Calculated properties

Compound & Symmetry & System & Functional & Remark & Result \\
\hline
CrZn7Ir & Imm2 & - & SevenNet-0 (machine-learned potential) & - & transverse acoustic velocity v$_T$ in polycrystalline form 0.877 km/s; elastic Debye temperature θ$_D$ 122.6 K \\
Tl2InWO3F3 & R3 & - & r2SCANh & - & theoretical VBM–CBM gap 3.62 eV \\
(010)-oriented Ir$_5$WTi$_6$ surface & Cmmm, No. 65 & 6.4 Å film & r2SCAN & - & work function Φ 4.51 eV \\
TiHfSe$_3$Te & P2$_1$/m, No. 11 & neutral copper in an interstitial position, 24-atom cell & rVV10 & - & N(E) within ~0.4 eV of E$_F$ 0.474 states/eV per atom \\
Zn$_2$IrTa & F$\bar{4}$3m, No. 216 & aluminum atom occupying a zinc lattice site (next to 4 Ir and 4 Zn), 1 in 16 & r2SCAN & - & substitution energy -0.58 eV \\
(010)-oriented HgSn$_2$Pb$_2$S$_5$ surface & Cm, No. 8 & 6.2 Å film & r2SCAN & - & ionization potential (IP) 4.88 eV \\
AlZnPtRu & F$\bar{4}$3m, No. 216 & neutral zinc-on-ruthenium antisite defect, 32-atom cell, from the pure elements & LDA & doubtful: it includes the strain energy of another functional's geometry & formation energy 0.20 eV \\
Ti5Ni4Pd2Al & Imm2 & - & r2SCAN & - & N(E) within ~0.4 eV of E$_F$ 0.842 states/eV per atom; spin polarisation in the vicinity of the Fermi level 9.74 %; largest on-site spin moment 0.752 μB; E$_{mix}$ (ref. Ti$_5$Ni$_6$Al and Ti$_5$Pd$_6$Al, both Immm) 7.941 meV per atom \\